First-principles data

Crystal; Case; Functional; Remark; Result
otherwise H-terminated Si(001)-(2×1) with nonrebonded SB steps; reaction SiH3Cl(g) → SiH3* + Cl* (dissociative adsorption) at two neighbouring atoms of a step's edge (bare Si and bare Si), 4.73 nm² cell; transition-state theory on rev-vdW-DF2//r2SCAN+rVV10; "r2SCAN+rVV10 missed its lab check on barriers; a spin crossing wasn't calculated"; "decadic logarithm of the rate per available site in 1/s, from the gas phase over the barrier, at 1 Torr and 400 °C 2.3; decadic logarithm of the rate per available site in 1/s, from the gas phase over the barrier, at 1 Torr and 600 °C 2.3; decadic logarithm of the rate per available site in 1/s, from the gas phase over the barrier, at 1 Torr and 800 °C 2.3; decadic logarithm of the rate per available site in 1/s, from the gas phase over the barrier, at 1 Torr and 1000 °C 2.3; base-10 logarithm of the rate constant (s⁻¹) at 400 °C, with the adsorbed state as the initial state 10.6; base-10 logarithm of the rate constant (s⁻¹) at 600 °C, with the adsorbed state as the initial state 10.8"
α-cristobalite SiO2(101) surface with a single-silanol density of 4.9 nm⁻²; "reaction O-GaEt2* + H2O → O-GaEt(OH)* + C2H6 (co-reactant's ligand exchange; following O-H* + GaEt3 → O-GaEt2* + C2H6; the grafted Ga is bonded to one O and one OH of the surface), 1.63 nm² cell"; transition-state theory on rev-vdW-DF2//r2SCAN+rVV10; r2SCAN+rVV10 missed its lab check on barriers; "decadic logarithm of the rate per available site in 1/s, from the gas phase over the barrier, at 1 Torr and 100 °C -1.9; decadic logarithm of the rate per available site in 1/s, from the gas phase over the barrier, at 1 Torr and 200 °C -1.3; decadic logarithm of the rate per available site in 1/s, from the gas phase over the barrier, at 1 Torr and 300 °C -0.8; decadic logarithm of the rate per available site in 1/s, from the gas phase over the barrier, at 1 Torr and 400 °C -0.5; base-10 logarithm of the rate constant (s⁻¹) at 100 °C, with the adsorbed state as the initial state -1.2; base-10 logarithm of the rate constant (s⁻¹) at 200 °C, with the adsorbed state as the initial state 1.6"